According to DFT-r2SCAN, an O vacancy near the interface of amorphous Al2O3 on amorphous SiO2 (0.5 Å into the amorphous SiO2 from interface 1) (remark: one site in one model; shallow levels aren't counted; a lower state of another sort isn't counted) has a lowest-formation-energy charge state with the Fermi level at the valence band edge of amorphous Al2O3 of 2 e and a most stable charge state when EF lies at the CBM of a-Al2O3 of 0.00 e.